Computed values

titanium vanadium tungsten nitride TiVW2N2 in Imm2 | DFT-r2SCAN | room-temperature resistivity 26.7 μΩ-cm
lanthanum cobalt nickel arsenide LaCoNiAs2 in F222 | DFT-HSE06 | computed E_gap 0.00 eV
Y2O2Te in I4/mmm, +1.6% biaxial strain in the (110) plane | DFT-PBEsol (remark: without LO-TO splitting) | maximum zone-center phonon frequency (no LO-TO splitting) 522 cm-1
Mo2GaC MAX phase in P63/mmc, +2% uniaxial strain along [1-100] | DFT-PBEsol | density of electronic states g(E) within roughly 0.2 eV on either side of the Fermi level 0.570 states/eV per atom | energy difference ΔE with respect to the unstrained lattice 3.499 meV/atom | applied uniaxial stress (σ > 0 for tension) 4.272 GPa
CoPtCu intermetallic in P4/nmm | DFT-HSE06 | C44 -147.9 GPa | maximum site-projected spin moment 2.203 μ_B
titanium tantalum vanadium germanide Ti2TaVGe2 in P-4m2 | DFT-r2SCAN | formation enthalpy -0.57 eV per atom
BSH in P21/m, at the lattice parameters of BSF | DFT (LDA) (remark: without LO-TO splitting) | maximum zone-center phonon frequency (no LO-TO splitting) 2534 cm-1
lithium gold arsenide Li2AuAs in Cmcm | DFT-PBEsol | B_0 44 GPa
ZnGa2SiN4 in I-42m, at the lattice parameters of ZnIn2SiN4 | DFT-r2SCAN | mean NN distance 1.929 Å | average of the 4 shortest interatomic distances from the Ga site 2.059 Å
hafnium silicide HfSi in Fm-3m | DFT-r2SCAN (remark: without LO-TO splitting) | maximum zone-center phonon frequency (no LO-TO splitting) 342 cm-1
stannite Ag2CdSnSe4, (110) plane strained biaxially by +3% | DFT-HSE06 | computed E_gap 0.65 eV
Zr2Ag3 intermetallic in P4/nmm, (100) plane strained biaxially by -2% | DFT-r2SCAN | unit-cell parameter c 15.32 Å | density 8.768 g/cm3 | mean NN distance 2.900 Å | shortest Ag–neighbor distance in the first coordination shell 2.862 Å | longest Ag–neighbour distance in the first coordination sphere 3.631 Å | strain perpendicular to the (100) plane 3.310 %